Calculated properties

r2SCAN+rVV10 run on La4AlTe3 (P2/c) finished: electrons per atom (filled shells, La 5d) = 2.1, band centre from the Fermi level (filled shells, La 5d) = -2.39 eV, electrons per atom (filled shells, La 4f) = 0.1, band centre from the Fermi level (filled shells, La 4f) = -1.99 eV, electrons per atom (filled shells, Al 3p) = 2.3, band centre from the Fermi level (filled shells, Al 3p) = -0.73 eV
r2SCAN+rVV10 run on Y5Br8 (C2/m) finished: permittivity at 633 nm (ε1) = 3.8, permittivity at 633 nm (ε2) = 8.0